Hg3O2F2 (space group P-1); r2SCAN+D4; net spin moment: 0.0 Bohr magnetons per atom
Co1 F4 K1 (space group R3m); HSE; theoretical E_g: 3.0 eV
O3 Pd1 Sr1 (space group Cmcm); GGA-PBE; mass density: 6.36 g/cm^3; cohesive energy: 4.35 eV/atom
Cr1 K2 Mn1 O4 (space group I4̄); r²SCAN; max. atomic moment: 3.82 μB; magnetization: 0.28 T
CsNaCoO3 (space group P21); r2SCAN+rVV10; volume per atom: 17 A^3/atom
Ag1 As2 Cr1 K4 (space group Pmma); r2SCAN+rVV10; mass density: 3.30 g/cm^3; E_hull (compound itself excluded from the hull): 57 meV atom⁻¹; cohesive energy: 2.47 eV/atom
LiCuGa2Se4 (space group Pc); r2SCAN+rVV10 (remark: the crystal is unstable); energy released on O₂ uptake: 4.97 eV per molecule
Co2Pd2Pt (space group P41212); r²SCAN; volume per atom: 14 A^3/atom